| Formula | Symmetry | Case | Theory | Remark | Result |
|---|---|---|---|---|---|
| the reaction Mo(CH3C(CH2)(CH3)N)* → Mo* + CH3C(CH2)(CH3)N* on Mo(110) | - | - | rev-vdW-DF2 | an earlier saddle may be higher | r(Mo···C) of the scissile bond in the transition structure 2.94 Å; abs(ν_imag) at the TS, rigid slab 108 1/cm; net Bader charge of the adsorbate at the transition state -1.25 e; E_ZPE(TS) − E_ZPE(IS) -0.01 eV |
| the gas-phase dissociative electron attachment e⁻ + GeH2(CO) → GeH2⁻ + CO | - | - | CCSD(T)//ωB97X-D3(BJ) | not checked against measurements | 0 K thermochemical threshold energy -0.44 eV |
| NbRh | Pmma | - | PBEsol + Boltzmann transport | the same calculation in r2SCAN missed its lab check; the lattice has imaginary phonons at 295 K in one or more functionals; the mean free path is too short for Boltzmann transport to be reliable | phonon-limited electrical resistivity along a at 673 K 114 uOhm cm; b-axis phonon-limited resistivity at 673 K 69.6 uOhm cm; ρph along the c axis at 673 K 57.9 uOhm cm; average electrical resistivity over crystal directions at 673 K, phonon scattering only 74.3 uOhm cm |
| gallium-doped Hf0.5Zr0.5O2 in the polar Pca2_1 phase, Ga on 12.5% of cation sites with compensating V_O on 3.12% of O sites | - | ε_biax = +2%, (111) film, one Hf14Zr14Ga4O62 SQS, monodomain, axes: 1 long, 3 along P (P = 0 in fluorite) | r²SCAN+rVV10 | not checked against measurements; the polar phase is strongly distorted | C44 60 GPa; C55 41 GPa; C66 61 GPa |
| short-circuited ZrN(111)/GaN(0001)/ZrN(111) capacitor with a wurtzite film and Zr-terminated electrodes | - | tFE = 8 cation layers, ZrN (rock salt) strained to the FE, abrupt interfaces, single domain | PBEsol on r²SCAN+rVV10 geometries | the same calculation in r2SCAN+rVV10 missed its lab check; carriers spilled into the film in r2SCAN+rVV10, so barriers and fields reflect a pinned band edge, not the interface; includes any change in the interface's bonding | ΔΦB for electrons (P away from electrode − P toward electrode) -1.48 eV |
| amorphous mixed oxide of indium, gallium and zinc in the atomic proportions 1:2:1 | - | In atom (bonded to 6 O at 2.10 to 2.64 Å), quenched structure 4, no defects | r²SCAN with semicore states | such values missed their lab check, which had only other elements; a learned potential made the glass; the sign means little, as η is near 1 | ¹¹⁵In NMR quadrupolar coupling parameter C_Q -215 MHz |
| bixbyite In2O3 | - | fluorine–fluorine defect pair (F_{i}–F_{O}), charge 0, atom: In with 5 O at 2.14 to 2.25 Å and 2 F at 2.17 to 2.20 Å, 2.2 Å from the defect | PBEsol ΔSCF on r²SCAN geometries | such values missed their lab check, which had only other elements | In 3d core-level shift relative to the same site in the perfect crystal 0.10 eV; In 3d XPS chemical shift vs. the mean of all indium sites in the defect-free crystal 0.11 eV |
| pair of neutral Li and Sb atoms in vacuum | - | b = 0 trajectory on the lowest electronic state found, as a function of relative translational energy | scalar-relativistic Hartree-Fock | not checked against measurements | minimum approach distance at an energy of 1 eV 1.998 Å; minimum approach distance at an energy of 3 eV 1.761 Å; minimum approach distance at an energy of 10 eV 1.399 Å; minimum approach distance at an energy of 30 eV 1.054 Å; minimum approach distance at an energy of 100 eV 0.768 Å; minimum approach distance at an energy of 300 eV 0.537 Å |
| Ti adatom on free-standing graphene with a H-passivated six-atom pore (one ring missing), one H on each of the 6 rim atoms | - | - | HSE06+rVV10 on r²SCAN+rVV10 geometries | not checked against measurements | through-plane migration barrier across the sheet from the landing site 1.27 eV |
| amorphous Si3N4 with 4.3×10¹⁴ cm⁻² NH2 and 4.3×10¹⁴ cm⁻² NH | - | reaction RuO4 → RuO4* (in which the surface's Si-N bond parts) at a full inhibitor layer of CF3COOH (bound by CF3COOH + NH2* → C2O2F3* + NH3; 3.4 per nm²), less one molecule per cell,, 10 Pa gas pressure, 1.16 nm² cell | transition-state theory on HSE06-D3(BJ)//r²SCAN+rVV10 | not checked against measurements; a lower path may exist; a structure isn't fully relaxed; from a constrained structure, not a true saddle; its edge-sharing tetrahedra may be unusually reactive; one patch of a glass that a learned potential made; the slab has a lower form; with estimated vibrations | activation energy for reaction out of the adsorbed state from the Arrhenius equation at 250 °C 4.14 eV; log10 k_fwd (k_fwd in s⁻¹, adsorbed reactant) at 250 °C -27.6; log10 of the reaction probability per impingement at T = 250 °C -38.4 |
| Pd | Fm-3m | intrinsic stacking fault (ISF) on (111) | DFT (r2SCAN) | rough | dilatation normal to the fault plane 0.04 Å |
| (111)-oriented silicon passivated with one hydrogen atom on each topmost atom | - | ordered monolayer of the alkyne C14H26 (Si-H* + R-C≡CH → Si-CH=CHR*, R = dodecyl), molecular coverage 3.91 nm⁻², 2 per periodic cell | rev-vdW-DF2 | this kind of calculation missed its lab check | d_SAM (top uncoated-surface atom to top adsorbate atom, excl. H) 13.3 Å |
| cluster of 2 Pd atoms on adsorbate-free tetragonal W2N(001) isostructural with β-Mo2N | - | putative global minimum, unreacted with the surface | DFT-PBEsol | the same calculation in r2SCAN+rVV10 missed its lab check; rests on an intact structure that is metastable against reacting with the surface; the flat form may be barely stable, or a saddle; the surface is metastable, as it has a lower form | energy released per atom when isolated adatoms aggregate into the cluster (positive if exothermic) -0.68 eV; energy to remove one atom from the cluster as an isolated adatom -1.36 eV; formation energy per metal atom (reference: bulk metal) 0.28 eV; binding energy per atom relative to free atoms (positive = bound) 4.16 eV |
| TaIr | Pmma | r2SCAN structure, axes b < c < a | DFT (r2SCAN) | - | (ρ₀λ)_a, constant mean free path 11.7 ×10⁻¹⁶ Ω m²; (ρ₀λ)_b, constant mean free path 6.58 ×10⁻¹⁶ Ω m²; ρλ along the c axis at constant λ 10.1 ×10⁻¹⁶ Ω m²; ratio λ/⟨σ⟩ of mean free path to direction-averaged conductivity (constant λ) 8.91 ×10⁻¹⁶ Ω m² |
| Sn adatom on a free-standing 1H-MoS2 monolayer with a nearest-neighbour S divacancy in the top layer | - | - | r²SCAN+rVV10 | this method missed its lab check | E_sheet + E_free atom − E_sheet+atom at the most stable site 3.41 eV; ΔETS for atom permeation, referenced to the gas-phase atom 1.80 eV; most favorable site energy measured from bulk tin -0.02 eV; energy change on moving one Sn atom from the bulk to the transition state for crossing the sheet 5.19 eV; most favorable site energy, adatom on the perfect sheet as reference -2.23 eV; energy at the through-sheet saddle point with respect to an adatom on the defect-free sheet 2.99 eV |
| gas-phase reaction Ru(C2H5)Cp(CO)2 + Si(OH)(NH2)3 → Ru(OSi(NH2)3)(C2H5)(CO)2 + CpH | - | second reactant: a molecular model of a silanol on nitride; surface modeled: silicon nitride | transition-state theory with Eckart tunneling on r²SCAN-D4//ωB97X-D3(BJ) | not checked against measurements; another of the model's groups binds in the highest saddle, which may lie too low; part of the path wasn't followed, so the barrier may be higher | log10 of the bimolecular rate constant in cm³/(molecule·s) at 100 °C (high-pressure limit) -24.8; log10 of the bimolecular rate constant in cm³/(molecule·s) at 200 °C (high-pressure limit) -23.2; log10 of the bimolecular rate constant in cm³/(molecule·s) at 300 °C (high-pressure limit) -22.2; log10 of the bimolecular rate constant in cm³/(molecule·s) at 400 °C (high-pressure limit) -21.4 |
| the gas-phase dissociative electron attachment e⁻ + HfCl2(NH2) → HfCl2 + NH2⁻ | - | - | B2GP-PLYP-D3(BJ)//ωB97X-D3(BJ) | not checked against measurements; spin-contaminated | 0 K thermochemical threshold energy 3.92 eV |
| pristine W(110) | - | reaction HexSH → C6H13S* + H* (by S-H scission; HexSH = hexanethiol), 10 Pa gas pressure, 1.13 nm² cell | transition-state theory on r²SCAN+rVV10 | this method missed its lab check on sticking probabilities; an upper limit; no saddle was found | log₁₀ of the net reaction rate per surface site (s⁻¹) at 150 °C, side reactions ignored 4.4; log₁₀ of the net reaction rate per surface site (s⁻¹) at 250 °C, side reactions ignored 4.3; log₁₀ of the net reaction rate per surface site (s⁻¹) at 350 °C, side reactions ignored 4.3; log₁₀ of the net reaction rate per surface site (s⁻¹) at 450 °C, side reactions ignored 4.3 |
| GaInO4Zn | P2/m | iron incorporated on the gallium sublattice, Ga and Zn ordered in rows, charge +1, spin 2, about Cs symmetry, nucleus: Fe with 5 O at 1.81 to 1.98 Å, part of the defect and with the most spin | r²SCAN on HSE06 geometries | transition-metal guests' couplings missed their lab check; the orbital term is left out, and may be large | isotropic ⁵⁷Fe hyperfine coupling constant A_iso -13.7 MHz; axial component T of the ⁵⁷Fe hyperfine tensor (A∥ = a_iso + 2T) -3.74 MHz |
| complexation equilibrium [VF(H2O)5]²⁺ + F⁻ ⇌ [VF2(H2O)4]⁺ + H2O in water | - | - | ωB97M-V/SMD//B3LYP-D4 with no outer waters | this method missed its lab check; the method's mean absolute error on like measurements is 8.1 log units | log₁₀ K_bind (25 °C) 21.8; standard Gibbs free energy of reaction at 25 °C -124.6 kJ mol⁻¹ |
| Ta | Im-3m | bound vacancy–fluorine pair, equilibrated vacancies, P_HF = P_H2 = 1 bar, provided no compound phase forms | DFT (r2SCAN) | not checked against measurements | log₁₀ solubility of F (F/host atomic ratio) at 100 °C -31.9; log₁₀ solubility of F (F/host atomic ratio) at 400 °C -19.2; log₁₀ solubility of F (F/host atomic ratio) at 800 °C -13.3 |
| cyclo[CH(SiCl3)CHCHCHCH] adsorbed on Co/Si-terminated CoSi2(110) | - | - | detailed balance with unit sticking on rev-vdW-DF2 | this method missed its lab check on binding energies | log10 of the desorption rate constant in s⁻¹ at 200 °C 3.6; log10 of the desorption rate constant in s⁻¹ at 300 °C 6.3; log10 of the desorption rate constant in s⁻¹ at 400 °C 8.3 |
| gas-phase reaction TiCp(OiPr)3 → TiCpH(OiPr)2 + Me2CO | - | - | PBE0-D3(BJ) | - | magnitude of the imaginary frequency at the transition state 236 1/cm; RTS(C-H) for bond breaking 1.824 Å; RTS(Ti-O) for bond breaking 2.595 Å; internuclear distance of the partially formed Ti-H bond in the activated complex 1.746 Å |
| gaseous gallium triiodide (GaI3) | - | Ga atom (bonded to 3 I), single molecule in vacuum | PBEsol ΔSCF on r²SCAN+rVV10 geometries | its lab check passed, but lacked some of these elements; its calibration, in a metal, may not carry over | Ga 2p3/2 BE (vs. E_vac, one-point calibration to experiment) 1124.96 eV |
| amorphous indium gallium oxide with an atomic In:Ga ratio of 2:1 | - | Ga atom (neighbours O at 1.83, 1.84 and 1.86 Å; nearest metal Ga at 3.20 Å; 1.77 Å from the defect) with the most spin in its sphere at an O vacancy (charge +1; the missing O was bonded to 1 In and 2 Ga; nearest metals Ga at 1.8 Å, Ga at 2.1 Å, In at 2.3 Å, In at 3.1 Å and In at 3.5 Å) | LAK on r²SCAN geometries | a learned potential made the glass; it may ionize in a larger cell; this form is never the stable one in HSE06 | s-projected atomic spin population (PAW sphere) 0.081 electrons; atomic p spin population (PAW sphere) 0.086 electrons; d-projected spin population within the atomic PAW sphere 0.009 electrons |
| the second transition state in the aqueous cleavage of the Si-O bond of Si(OH)3-OH by water (helped by H3PO4) | - | 3 further explicit waters, etchant at 1 mol/L, associative path; at this point: H transfer | B3LYP-D4/C-PCM | - | Si(central)–O(leaving) bond length 1.911 Å; magnitude of the unstable-mode frequency 526 1/cm |
| fluorinated (-111) surface of monoclinic HfO2 with 18.3 F atoms per nm² | - | ligand transfer F* + HCl → Cl* + HF, which hands Cl to a top Hf atom (originally bonded to 5 F and 3 O), simulation cell with a 1.31 nm² cross-section parallel to the surface | RPBE//r²SCAN+rVV10 | not checked against measurements; the starting site has a lower form; the surface is metastable, as it has a lower form | initial-state adsorption energy E_ads (negative values indicate binding) 0.25 eV |
| amorphous Ga-Zn oxide (Ga:Zn = 5:1) | - | O atom (of a hydroxyl; neighbours Zn at 1.95 Å (which has 5 O), Ga at 1.96 Å (5 O); H at 0.969 Å; 0.97 Å from the defect) at interstitial H (charge -1; as a hydroxyl; nearest metals Zn at 2.4 Å, Ga at 2.4 Å, Ga at 2.9 Å, Ga at 3.1 Å and Ga at 3.6 Å) | r²SCAN ΔSCF | a learned potential made the glass; metals trap two of the electrons, and in HSE06 such forms are almost never as stable as charge +1; includes a lasting rearrangement of the glass; without the cell's charged background, about 0.2 eV higher per unit of positive charge | O 1s chemical shift in binding energy, referenced to the average of all O sites in the defect-free film 0.36 eV |
| gaseous Mo(NtBu)Br | - | name: bromo(tert-butylimido)molybdenum | ωB97M-V//ωB97X-D3(BJ) | - | Mo 4d character of the orbital vacated on vertical ionization 42 %; Mo 5s character of the orbital vacated on vertical ionization 42 %; N 2p character of the orbital vacated on vertical ionization 7 %; vacated-MO fraction outside the free atoms' occupied AO shells (vertical ionization) 5 %; √⟨r²⟩ of the orbital emptied upon vertical ionization 1.7 Å |
| pair of neutral V and Cu atoms in vacuum | - | lowest potential curve found, separated-atom asymptote set to zero | scalar-relativistic ωB97M-V | not checked against measurements | energy relative to the separated atoms at R = 1.1 Å 44.90 eV; energy relative to the separated atoms at R = 1.2 Å 27.66 eV; energy relative to the separated atoms at R = 1.3 Å 17.12 eV; energy relative to the separated atoms at R = 1.4 Å 10.63 eV; energy relative to the separated atoms at R = 1.5 Å 6.545 eV; energy relative to the separated atoms at R = 1.6 Å 3.892 eV |
| alpha-quartz O2Si | - | fluorine at an interstitial site | DD-RSH-CAM | the guest may have taken a host atom's site | nearest-neighbour distance dNN of F (neighbour: Si), charge +1 1.65 Å |
| Ru | P63/mmc | cleavage along a (0001) plane decorated with H interstitials, 3.95 H atoms/nm² (1 per 4 primitive surface cells), charge-neutral supercell, cleaved between atomic layers 2.13 Å apart | PBEsol on rescaled r²SCAN geometries | not checked against measurements | relaxed W_sep (total for the two surfaces) 5.51 J m⁻² |